[r2SCAN+rVV10 with HSE06 band edges] PbF₂(111)/cubic CdS(111)A junction, fit 2: valence offset (film less substrate) = -1.80 eV, conduction offset (film less substrate) = 1.52 eV
[r2SCAN+rVV10 with HSE06 band edges] BaMoO₄(001)/BaCu₂O₂(001) junction: valence offset (film less substrate) = -3.32 eV, conduction offset (film less substrate) = -0.377 eV
[r2SCAN+rVV10 with HSE06 band edges] MgI₂(0001)/Se(101̄0) junction: valence offset (film less substrate) = -1.46 eV, conduction offset (film less substrate) = 1.10 eV
[r2SCAN+rVV10 with HSE06 band edges] monoclinic Ga₂O₃(100)/CuBSe₂(110) junction: valence offset (film less substrate) = -2.30 eV, conduction offset (film less substrate) = -0.479 eV
[r2SCAN+rVV10 with HSE06 band edges] P63/mmc CuScO2(10-10) on P-3m1 HfS2(0001): valence offset (film less substrate) = 0.598 eV, conduction offset (film less substrate) = 2.40 eV
[r2SCAN+rVV10 with HSE06 band edges] P-3m1 La2O2Se(0001) on P63/mmc InSe(0001): valence offset (film less substrate) = 1.01 eV, conduction offset (film less substrate) = 3.15 eV
[r2SCAN+rVV10 with HSE06 band edges] Fm-3m Li2O(111) on R-3c LaAlO3(0001): valence offset (film less substrate) = 2.13 eV, conduction offset (film less substrate) = 3.55 eV
[r2SCAN+rVV10 with HSE06 band edges] KF(100)/K₃OI(100) junction: valence offset (film less substrate) = -5.14 eV, conduction offset (film less substrate) = 0.905 eV